Computed values

PBE0-D3(BJ)/SMD//B3LYP-D4 run on the aqueous cleavage of the Si-Ge bond of Si(GeH3)3-GeH3 (a cluster model of SiGe) by F⁻, 3 further explicit waters, etchant at 1 mol/L, associative path (remark: this method missed its lab check) finished: ΔG(separated reactants → reactant complex) at 25 °C = 30.5 kJ/mol, Gibbs energy of activation Δ‡G for TS1 measured from the isolated reactants (formation of the Si-F bond, 25 °C) = 78.0 kJ/mol, relative Gibbs energy of intermediate 1 (adduct, 25 °C, separated reactants = 0) = 67.6 kJ/mol, Gibbs free energy of the second intermediate (bond cleaved, new group on the central atom) relative to the separated reactants at 25 °C = 94.1 kJ/mol, ΔG(TS3) vs. separated reactants (Si–O formation, H transfer, 25 °C) = 119.5 kJ/mol, relative Gibbs energy of the post-reaction complex (25 °C, separated reactants as zero) = 30.3 kJ/mol
r²SCAN with HSE06 band edges run on ferroelectric LiTaO3 (R3c), F incorporated on the O sublattice, μ_i = μ_i(pure element) for every species (remark: not checked against measurements) finished: energy of defect formation with the Fermi level at the gap centre = -1.49 eV, equilibrium charge state for a mid-gap Fermi level = 1 e
ωB97M-V/C-PCM//B3LYP-D4 run on Si-O bond breaking by HF(aq) in SiO2 modeled as a SiF3-OSi(OH)F2 cluster, 3 additional explicit H₂O, etchant at 1 mol L⁻¹, associative reaction path (remark: this method missed its lab check; in ωB97M-V/SMD it lies below a neighboring minimum, so is no barrier from that side) finished: Gibbs energy ΔG of transition state 3 (hydrogen transfer step) with respect to infinitely separated reactants at 25 °C = 8.9 kJ/mol
DFT (LDA) run on sliding vdW homobilayer of InSe (0° twist, initial stacking AbbA BccB, final stacking AbbA CaaC), under 1 GPa of vertical compressive stress, atomic planes lettered upward, capitals mark anions (remark: not checked against measurements) finished: monolayer C11^2D = 57.5 N/m, monolayer C12^2D = 16.5 N/m
r²SCAN-D4//ωB97X-D3(BJ) run on gaseous SbH2(NHMe), name: dihydrido(methylamido)antimony (remark: not checked against measurements) finished: first vertical ionization energy = 8.66 eV, IE_ad = 7.82 eV
DFT (r2SCAN) run on h-BN (P6_3/mmc), interstitial H complexed with Si incorporated on the B sublattice, at the measured lattice, charge 0, C3v symmetry, atom: the defect's H, with 1 Si as neighbours finished: Einstein frequency along the stiffest axis (all other atoms fixed) = 2501 1/cm, Einstein-oscillator wavenumber ν̃_E for one atom vibrating along its second-stiffest axis in an otherwise rigid lattice = 790 1/cm, single-atom vibrational frequency in the softest direction with all other atoms frozen = 786 1/cm
DFT (r2SCAN) run on amorphous InZnO_x (In/Zn = 1/5), Zn atom (neighbours O at 1.94, 1.98 and 2.02 Å; H at 1.68 Å; nearest metal Zn at 2.97 Å; 1.68 Å from the defect) at interstitial H (charge 0; as H on metal; nearest metals Zn at 1.7 Å, Zn at 1.7 Å, In at 2.8 Å, Zn at 3.0 Å and In at 3.0 Å) (remark: a learned potential made the glass; the structure isn't a minimum in HSE06; this form is never the stable one in HSE06) finished: s-projected atomic spin population (PAW sphere) = -0.001 electrons, p-projected spin density integrated over the atomic PAW sphere = 0.008 electrons, local d spin magnetization in the PAW sphere = 0.024 electrons
r²SCAN+rVV10 run on hydroxylated α-cristobalite SiO2(101) with 4.9 single silanols per nm², after adsorption of 2.5 HCl per nm², 1.63 nm² supercell (remark: from a provisional projection) finished: back-bond strength as mean ICOHP before modification, Si–O bonds that stay intact at surface Si bonding to 1 added Cl = -9.00 eV, mean ICOHP of remaining silicon–oxygen back bonds after the modification at surface Si attached to 1 added Cl = -8.93 eV